B3LYP-D4/C-PCM run on second transition state in the aqueous oxidation of the Si-C bond of SiF3-CH2SiH3 (a cluster model of SiC or SiCO) by H2O2 with F⁻, 3 further explicit waters, etchant at 1 mol/L, its parts already together, multistep oxidation; at this point: Si-O forms and 2 H transfers finished: Si-C bond distance (bond to the leaving group) = 1.922 angstrom, imaginary frequency (absolute value) = 641 cm^-1, length of the forming Si–O bond = 1.880 angstrom, ∠(incoming group···central atom–leaving group) = 87 deg
ωB97X-D3(BJ) run on transition state of the gas-phase ligand exchange Ga(C₂H₅)₃ + SiH₃N(CH₃)₂ → Ga(N(CH₃)₂)(C₂H₅)₂ + SiH₃CH₂CH₃, reaction path with spin multiplicity 1 finished: length of the forming Si–C bond = 2.23 angstrom, Mayer bond order between the bond-forming Si and C atoms = 0.57
ωB97X-D3(BJ) run on gas-phase formation of Si(CH₂CH₃)₄ and Zn(C₂H₅)(CH₃) from Si(CH₂CH₃)₃(CH₃) and Zn(C₂H₅)₂ via ligand exchange finished: length of the new silicon–carbon bond in the first reaction product = 1.88 angstrom, Si-C Mayer BO (bond formed, product 1) = 1.09, Si Hirshfeld charge (first product) = 0.37 e, interatomic distance R(Zn-C) of the newly created bond in the second product = 1.94 angstrom, Mayer bond order (MBO) of the newly formed Zn–C bond in the second product = 1.01, Hirshfeld charge of the zinc atom in the second product = 0.48 e
ωB97X-D3(BJ) run on gas-phase TS for protolytic formation of SiClF₂CH₃ from SiClF(CH₃)₂ and HF with release of CH₄, reaction path with spin multiplicity 1 finished: Si-C distance (breaking bond) = 2.08 angstrom, Mayer bond order (MBO) of the Si–C bond being broken = 0.71, H-F distance (breaking bond) = 1.21 angstrom, Mayer bond order (MBO) of the H–F bond being broken = 0.36, length of the forming Si–F bond = 1.94 angstrom, Mayer bond order between the bond-forming Si and F atoms = 0.55
B3LYP-D4/C-PCM run on first transition state in the aqueous cleavage of the Si-C bond of SiF3-CH2Si(OH)3 (a cluster model of SiC or SiCO) by OH⁻, 3 further explicit waters, etchant at 1 mol/L, associative path; at this point: 2 Si-O bonds form and H transfer finished: Si-C bond distance (bond to the leaving group) = 1.873 angstrom, imaginary frequency (absolute value) = 101 cm^-1
B3LYP-D4/C-PCM run on first transition state in the aqueous cleavage of the Si-C bond of SiF3-CH2CH2SiH3 (a cluster model of SiC or SiCO) by HF, 3 further explicit waters, etchant at 1 mol/L, associative path; at this point: Si-F forms and 2 H transfers finished: Si-C bond distance (bond to the leaving group) = 1.847 angstrom, imaginary frequency (absolute value) = 178 cm^-1, length of the forming Si–F bond = 2.296 angstrom, ∠(incoming group···central atom–leaving group) = 83 deg
ωB97X-D3(BJ) run on the transition state of the gas-phase ligand exchange InH2(CH3) + SiH4 → InH3 + SiH3CH3, singlet path finished: length of the forming Si–C bond = 2.25 angstrom, Mayer bond order between the bond-forming Si and C atoms = 0.61